First-principles data

| Formula | Theory | Excess volume [Å] | Specific resistance [fΩ m²] |
|---|---|---|---|
| Σ17(334) boundary in molybdenum missing its tightly packed atom | r2SCAN | 0.218 | 0.7243 |